Simulation summary

| compound | symmetry | theory | electrons per atom (filled shells, O 2p) | band centre from the valence band top (filled shells, O 2p) [eV] |
|---|---|---|---|---|
| RbKNa<sub>2</sub>Li<sub>12</sub>Si<sub>4</sub>O<sub>16</sub> | I4/m | r2SCAN | 5.3 | -1.85 |